First-principles data

At the r2SCAN+D3(BJ) level, the (100) CaMgSb2 surface in Pmmn (10.9 Å film) (remark: doubtful: it includes the strain energy of another functional's geometry) shows an E_surf of 0.9 J m⁻².

At the DFT-HSE06 level, the (11-20) Ba2AuSi surface in R3m (4.4 Å film) (remark: doubtful: it includes the strain energy of another functional's geometry) shows an E_surf of 0.5 J m⁻².

According to PET-OMat-S (machine-learned potential), the (001) surface of AgZn4 in I4/mmm (9.6 Å film) has an E_surf of 0.9 J m⁻².

At the MACE-MPA-0 (machine-learned potential) level, the (100) Co3Ag2Cu2 surface in I4mm (6.6 Å film) shows an E_surf of 1.4 J m⁻².